At the DFT-r2SCAN level, Mg7Si8O22(O2) in C2/m shows a second-order elastic constant C11 of 147 GPa, a second-order elastic constant C12 of 50.6 GPa, a second-order elastic constant C13 of 38.1 GPa, a second-order elastic constant C22 of 196 GPa, a second-order elastic constant C23 of 69.7 GPa and a second-order elastic constant C33 of 203 GPa.
At the DFT-r2SCAN level, MgCuIn2 in Cmcm shows a second-order elastic constant C11 of 101 GPa, a second-order elastic constant C12 of 38.3 GPa, a second-order elastic constant C13 of 55.3 GPa, a second-order elastic constant C22 of 119 GPa, a second-order elastic constant C23 of 49.1 GPa and a second-order elastic constant C33 of 97.1 GPa.
At the DFT-r2SCAN level, NaPd3Ge2 in Imma shows a second-order elastic constant C11 of 228 GPa, a second-order elastic constant C12 of 84.2 GPa, a second-order elastic constant C13 of 90.3 GPa, a second-order elastic constant C22 of 127 GPa, a second-order elastic constant C23 of 68.7 GPa and a second-order elastic constant C33 of 129 GPa.
At the DFT-r2SCAN level, Y2AgSn in Amm2 shows a second-order elastic constant C11 of 114 GPa, a second-order elastic constant C12 of 56.7 GPa, a second-order elastic constant C13 of 45.0 GPa, a second-order elastic constant C22 of 90.0 GPa, a second-order elastic constant C23 of 39.8 GPa and a second-order elastic constant C33 of 134 GPa.